Simulation summary

Compound; Symmetry; Theory; Photon energy hν at the 1 per micron onset of direct absorption [eV]; Computed blueshift of the absorption onset from the bandgap [eV]; Photon energy hν at the 10 per micron onset of direct absorption [eV]; Optical absorption coefficient for vertical transitions at a wavelength of 589 nm [per μm]; Ideal PCE at 0.5 μm absorber thickness (direct transitions only) [%]
Ba₄CdRe₂O₁₂ (barium cadmium rhenium oxide); R3m; r2SCAN shifted to the HSE06 gap; 3.36; 0.03; 3.86; 0.00; 2.0